Simulation summary

1. gaseous ReOBr, name: bromooxorhenium: ωB97M-V//ωB97X-D3(BJ) (remark: the singlet is spin-contaminated, so the true gap is probably about twice this) E_el(S = 0) − E_el(S = 1) 0.35 eV